First-principles data

| formula | system | method | remark | result |
|---|---|---|---|---|
| bare amorphous HfO2 | C atom (bonded to 3 H and C) of intact adsorbed EtOH, coverage 0.84 per nm² | r2SCAN ΔSCF on r2SCAN+rVV10 geometries | not checked against measurements; one small patch, and a learned potential made the glass; at best metastable, as a reacted form is lower | ΔBE C 1s (ref. C bonded to 3 H and C in gas-phase EtOH) -0.14 eV; initial-state part of the C 1s shift (relative to C bonded to 3 H and C in gaseous EtOH) 1.16 eV; final-state (screening) part of the C 1s shift (relative to C bonded to 3 H and C in gaseous EtOH) -1.30 eV |
| hydroxylated monoclinic ZrO2(-111) surface (4.5 bridging OH/nm²) | C atom (bonded to 3 H and S) of intact adsorbed MeSH, adsorbed at a surface density of 0.75 × 10¹⁴ per cm² | PBEsol ΔSCF on r2SCAN+rVV10 geometries | not checked against measurements; at best metastable, as a reacted form is lower | core-level C 1s binding-energy shift (relative to C bonded to 3 H and S in gaseous MeSH) -1.15 eV |
| amorphous SiO2 bearing 4.1 OH groups per square nanometer | C atom (in C6H16HfN2; bonded to 3 H and N; one of 2 alike) of the adsorbed product of the step O-H* + O-Hf(NEtMe)3* → (O)2Hf(NEtMe)2* + HNEtMe (earlier: Hf(NEtMe)4 binds at O-H and loses NEtMe as HNEtMe), adsorbed at a surface density of 0.69 × 10¹⁴ per cm² | r2SCAN ΔSCF on r2SCAN+rVV10 geometries | not checked against measurements; one small patch, and a learned potential made the glass; the surface is metastable, as it has a lower form; the product may have lower forms | C 1s core-level shift (CLS) vs. C bonded to 3 H and N in gas-phase TEMAH, averaged over 4 such atoms 0.16 eV; initial-state contribution to the C 1s core-level binding-energy shift relative to C bonded to 3 H and N in gaseous Hf(NEtMe)4, averaged over 4 such atoms 0.68 eV; final-state (screening) contribution to the C 1s core-level shift relative to C bonded to 3 H and N in gaseous Hf(NEtMe)4, a mean over 4 such atoms -0.52 eV |
| bare β-Ga2O3(010) | C atom (bonded to O and Mo, and to O of the surface) of intact adsorbed Mo(CO)6, coverage 0.73 per nm² | r2SCAN ΔSCF on r2SCAN+rVV10 geometries | not checked against measurements; the surface is metastable, as it has a lower form; less sure, as electrons probably drifted into a level that the hole pulls down | C 1s XPS binding-energy shift w.r.t. C bonded to O and Mo in gas-phase hexacarbonylmolybdenum(0) 0.45 eV; final-state (screening) part of the C 1s shift (relative to C bonded to O and Mo in gaseous hexacarbonylmolybdenum) -1.44 eV |
| amorphous Al2O3 bearing 7.2 OH groups per square nanometer | C atom (bonded to 2 H, C and Si) of intact adsorbed (3-aminopropyl)triethoxysilane, adsorbed at a surface density of 0.45 × 10¹⁴ per cm² | r2SCAN ΔSCF on r2SCAN+rVV10 geometries | not checked against measurements; one small patch, and a learned potential made the glass; the surface is metastable, as it has a lower form | core-level C 1s binding-energy shift (relative to C bonded to 2 H, C and Si in gaseous APTES) 0.06 eV; initial-state part of the C 1s shift (relative to C bonded to 2 H, C and Si in gaseous APTES) 0.83 eV; final-state (screening) part of the C 1s shift (relative to C bonded to 2 H, C and Si in gaseous APTES) -0.77 eV |
| nitrided SiO2 on the 4H-SiC{0001} faces | C atom (bonded to 4 Si at 1.89 to 1.90 Å; 3.2 Å from the defect's centre; 3.2 Å into the 4H-SiC from the interface at the C face (000-1) of 4H-SiC) at interstitial H (charge +1; 2.3 Å into the 4H-SiC from the interface at the C face (000-1) of 4H-SiC) in a stack | r2SCAN ΔSCF on HSE06 geometries | atoms' shifts narrowly missed their lab check; one small model of the interface | C 1s binding energy shift with respect to the same atom without the defect 0.27 eV |
| NH2/NH-terminated β-Si3N4(0001) with 6.0 NH2 nm⁻² and 6.0 NH nm⁻² | C atom (in a molecule with no bond to the surface; bonded to 3 C and Hf; one of 2 alike) of intact adsorbed Hf(MeCp)2Me(OMe), adsorbed at a surface density of 0.67 × 10¹⁴ per cm² | r2SCAN ΔSCF on r2SCAN+rVV10 geometries | not checked against measurements | core-level C 1s binding-energy shift (relative to C bonded to 3 C and Hf in gaseous Hf(MeCp)2Me(OMe)) -1.02 eV; initial-state part of the C 1s shift (relative to C bonded to 3 C and Hf in gaseous Hf(MeCp)2Me(OMe)) -0.29 eV; final-state (screening) part of the C 1s shift (relative to C bonded to 3 C and Hf in gaseous Hf(MeCp)2Me(OMe)) -0.73 eV |